| crystal | system | functional | remark | energy cost of deforming the sheet [eV] |
|---|---|---|---|---|
| isolated Hf atom on substrate-free 1T-SnS2 single layer with a cross-layer S vacancy pair on nearest-neighbour top and bottom sites | at the first-order saddle point of the penetration path | r2SCAN+rVV10 | - | 3.60 |
| lone antimony (Sb) atom on free-standing monolayer hexagonal BN with a single B vacancy whose 3 surrounding atoms are O-substituted | at the first-order saddle point of the penetration path | r2SCAN+rVV10 | - | 7.85 |
| K single atom + V_S(top) in free-standing 1H-TaS2 monolayer | at the first-order saddle point of the penetration path | rev-vdW-DF2 | - | 5.42 |
| single Hf adatom on a free-standing pristine 1T-PtS2 monolayer | at the first-order saddle point of the penetration path | r2SCAN+rVV10 | - | 7.71 |
| one Sr atom on a free-standing trigonal-prismatic (1H) MoS2 monolayer missing two adjacent S atoms from its upper face | at the first-order saddle point of the penetration path | r2SCAN+rVV10 | - | 7.13 |
| one Mo atom on free-standing pristine monolayer WSe2 in the 1H phase, under 4% biaxial tension | at the first-order saddle point of the penetration path | r2SCAN+rVV10 | - | 3.84 |
| single Ta adatom on a free-standing pristine 1H-MoSe2 monolayer | at the first-order saddle point of the penetration path | r2SCAN+rVV10 | the top is a crossing of two electronic states; the highest hop lies on one face, not in the crossing | 1.37 |
| one Au atom on free-standing monolayer h-BN with a 21.8° tilt boundary of pentagons and heptagons, with N-N bonds | at the transition state for passing through | r2SCAN+rVV10 | - | 7.09 |
| one V atom on suspended single-layer h-BN with a 21.8° tilt GB made of 5-7 rings, B-B bonded | at the first-order saddle point of the penetration path | r2SCAN+rVV10 | - | 5.47 |
| single In adatom on a free-standing pristine 1T-PtSe2 monolayer | at the first-order saddle point of the penetration path | r2SCAN+rVV10 | - | 5.29 |
| one Ag atom on free-standing pristine monolayer 1H-WS2 | at the transition state for passing through | r2SCAN+rVV10 | - | 8.39 |
| one Cr atom on a free-standing trigonal-prismatic (1H) MoS2 monolayer missing two adjacent S atoms from its upper face | at the first-order saddle point of the penetration path | r2SCAN+rVV10 | - | 3.58 |